crystal  space group  system  functional  atomic volume [Å^3/atom]
tetragonal Mo1 Ni4 Re1 Ti6  I4/mmm, No. 139  -  DFT (PBEsol)  13.8
monoclinic Cd1 Cu2 Se1 Sn1 Te3  Cm, No. 8  -1.5% uniaxial strain parallel to [010]  HSE06 hybrid DFT  28.8